Computed values

La2CoNi7Zn2 in P-6m2; GGA-PBEsol; magnetic moment per atom 0.15 μB per atom